Computed values

Ta2Si (I4/mcm), free-standing 0.29 nm thick (110) film, 3 atomic layers, both faces Ta-terminated and cut 0.75 Å above the next Si layer, 300 K, current along [1-1-1]
functional: r²SCAN
remark: not checked against measurements; the relaxation wasn't fully converged; magnetic here, unlike the bulk, perhaps spuriously; functionals differ widely on its moments
ballistic Landauer conductance per unit width at μ − E_F = -0.2 eV: 4.04 G₀/nm
ballistic Landauer conductance per unit width at μ − E_F = -0.1 eV: 3.82 G₀/nm
ballistic Landauer conductance per unit width at μ − E_F = +0.1 eV: 3.54 G₀/nm
ballistic Landauer conductance per unit width at μ − E_F = +0.2 eV: 3.50 G₀/nm

Si(100)-(2×1), with one H on each dimer atom, etch step (*Si)SiBr3 + Br(g) → *Si• + SiBr4(g) (Br• breaking the last Si-Si back bond; once the site has reacted with 2 HBr), 1.18 nm² cell
functional: transition-state theory on rev-vdW-DF2//r2SCAN+rVV10
remark: r2SCAN+rVV10 missed its lab check on barriers; a barrierless path may exist; semilocal DFT tends to lower or remove radicals' barriers; the path was followed in a higher electronic state
log10 k_ads→TS (s⁻¹) at 25 °C, adsorbed state as reactant: 3.0
log10 k_ads→TS (s⁻¹) at 250 °C, adsorbed state as reactant: 6.9
log10 k_ads→TS (s⁻¹) at 600 °C, adsorbed state as reactant: 9.0

clean, dimerized Si0.5Ge0.5(100) with p(2x2) dimer buckling, C atom (bonded to 3 H and C; one of 2 alike) of intact adsorbed Ru(EtCp)2, θ = 0.82 nm⁻²
functional: r2SCAN on r2SCAN+rVV10 geometries
remark: one random arrangement of the alloy; partly dissociated, with a bond stretched by over 18%
Q_Bader of C (ground state): -0.04 e
final-state partial charge on C from Bader analysis, including the charge of the core hole: -1.10 e
adsorbate's uptake of Bader electrons in response to core ionisation (overstates the charge transfer): 0.25
initial-state ΔBE(C 1s) range across like atoms (max − min): 0.13 eV

A-La2O3, N dopant on an O site (N(O)), net magnetization 2 μB (q = +3), 1 μB (q = +2)
functional: HSE06
remark: one charge is never the lowest (negative U); such values missed their lab check
full width at half maximum of the emission band at 0 K for electron capture at charge +3: 0.46 eV

diamond (C), Zr substitutional (Zr(C)), net magnetization 1 μB (q = +1), 0 μB (q = 0)
functional: r²SCAN
remark: such barriers missed their lab check, and real ones can be far lower
ΔE_b for hole capture, q = 0 (classical, from potential energy curves along the configuration coordinate): 0.01 eV
non-radiative hole-capture barrier by Marcus theory, starting from charge state 0: 0.01 eV

(0001) face of β-Si3N4 bearing 6.0 NH2 and 6.0 NH per 100 Å², reaction N-Ta(NH2)2(NMe2)2* + NH3 → N-Ta(NH2)3(NMe2)* + HNMe2 (co-reactant's ligand exchange; following N-H* + Ta(NMe2)5 → N-Ta(NMe2)4* + HNMe2 and then N-Ta(NMe2)4* + NH3 → N-Ta(NH2)(NMe2)3* + HNMe2 and then N-Ta(NH2)(NMe2)3* + NH3 → N-Ta(NH2)2(NMe2)2* + HNMe2; the grafted Ta is bonded to one NH of the surface), simulation box cross-sectional area: 1.50 nm2
functional: RPBE//r2SCAN+rVV10
remark: not checked against measurements; includes a rearrangement after desorption
desorption energy of the gas-phase product: -1.24 eV

amorphous In-Ga oxide (In:Ga = 1:1), Ga atom (bonded to 4 O; 2.78 Å from the defect) at interstitial H (charge +1; as a hydroxyl; nearest metals In at 2.5 Å, In at 2.6 Å, In at 2.7 Å, Ga at 2.8 Å and Ga at 2.8 Å)
functional: HSE06 on r2SCAN geometries
remark: such values missed their lab check; a learned potential made the glass; includes a lasting rearrangement of the glass
⁷¹Ga C_Q: 18.3 MHz

Al-terminated γ-TiAl(110) slab with N in a subsurface interstitial position, indices of the four-atom cell, 1.5 N atoms/nm², most stable site up to 2.15 Å deep
functional: BEEF-vdW on rescaled rev-vdW-DF2 geometries
remark: the same calculation in rev-vdW-DF2 missed its lab check on pure metals
nitrogen absorption energy (gas reference: NH3 minus 3/2 H2, negative for exothermic uptake): -1.15 eV
energy referenced to nitrogen adsorbed on the surface: -0.12 eV

clean GaAs(110), reaction Ga(CH3)3(g) → Ga(CH3)2* + CH3* (dissociative adsorption; Ga(CH3)2 goes to the Sb atom and CH3 to the Ga atom) at two bonded surface atoms (bare Ga and bare Sb), 1.35 nm² cell
functional: transition-state theory on ωB97M-V//r2SCAN+rVV10
remark: r2SCAN+rVV10 missed its lab check on barriers
decadic logarithm of the rate per available site in 1/s, from the gas phase over the barrier, at 1 Torr and 400 °C: 3.5
decadic logarithm of the rate per available site in 1/s, from the gas phase over the barrier, at 1 Torr and 550 °C: 2.9
decadic logarithm of the rate per available site in 1/s, from the gas phase over the barrier, at 1 Torr and 700 °C: 2.4
log10 k_ads→TS (k in s⁻¹) at 400 °C: 10.7
log10 k_ads→TS (k in s⁻¹) at 550 °C: 11.1
log10 k_ads→TS (k in s⁻¹) at 700 °C: 11.3

the reaction NiCp(NO)(g) + 23/2 O3(g) → Ni(s) + 5 CO2(g) + 1/2 N2(g) + 23/2 O2(g) + 5/2 H2O(g)
functional: optB88-vdW//rev-vdW-DF2
remark: this method missed its lab check, putting depositions too far uphill
reaction energy from total electronic energies: -42.11 eV
thermodynamic driving force as ΔG of reaction at 200 °C, each gas at 1 bar: -46.69 eV
thermodynamic driving force as ΔG of reaction at 300 °C, each gas at 1 bar: -47.69 eV
thermodynamic driving force as ΔG of reaction at 400 °C, each gas at 1 bar: -48.67 eV

the gas-phase dissociation MgCpPh → MgPh + Cp
functional: PBE0-D3(BJ)//ωB97X-D3(BJ)
remark: not checked against measurements
bond dissociation energy (BDE) at 0 K: 3.46 eV

a-InGaZnO (In:Ga:Zn = 3:2:1), O atom (bonded to 2 In and 1 Ga; 3.03 Å from the defect) at an O vacancy (charge 0; the missing O was bonded to 1 Ga and 3 Zn; nearest metals Zn at 1.6 Å, Ga at 1.7 Å, Zn at 2.3 Å, Zn at 2.5 Å and In at 3.2 Å)
functional: r²SCAN
remark: not checked against measurements; a learned potential made the glass; with the core hole its sign may differ
O 1s binding energy shift in the initial-state approximation, relative to the O mean in the pristine film: -0.41 eV
initial-state ΔBE(O 1s) vs. the same atom without the defect: -0.24 eV